| Crystal | Symmetry | Case | Theory | Remark | Electron effective mass m* [m₀] | observed |
|---|---|---|---|---|---|---|
| ordered inverse spinel dimagnesium titanate | - | - | AM05 | doubtful | 5.19 | - |
| diantimony triselenide | Pnma | uniaxial [001] strain of -1.5% | PBE+D3(BJ) | doubtful: the k-points may have missed a band edge, or a crossing of bands | 0.22 | unstrained Sb2Se3 (Pnma): electron mass 2.2 m_e |
| strontium hafnium oxide | Imma | (001) biaxial strain, ε_∥ = +3%, ε_⊥ = 0 | PBE | - | 0.60 | - |
| Sc2Ge2S5 | P-3m1 | - | GLLB-SC | - | 0.41 | - |